Simulation summary

r²SCAN+rVV10 gives Ba2Sr2BiSbO (space group I4mm) a m* of holes parallel to the (001) plane of 0.20 m0 and a c-axis hole effective mass of 3.5 m0.